Simulation summary

crystal; symmetry; functional; calculated Eg^dir [eV]
Be2C; Fm-3m; DFT-HSE06; 5.15